DFT-HSE06 predicts that CaSi4O4 (space group I41/amd) (remark: doubtful: two programs disagree under PBEsol) has a formation energy of -1.21 eV/atom.
DFT-HSE06 predicts that MgInCoCl6 (space group P312) has a computed Eg of 1.44 eV.